DFT results

When tetragonal Pb3CdTe4 (space group P4/mmm) is calculated with PET-MAD-S 1.6 (machine-learned potential), the enthalpy of formation is -0.5 eV/atom. We ran r²SCAN on tetragonal Au2Bi2O2SSe (space group P4mm) (remark: doubtful: it includes the strain energy of another functional's geometry) and found that its enthalpy of formation is -0.6 eV/atom.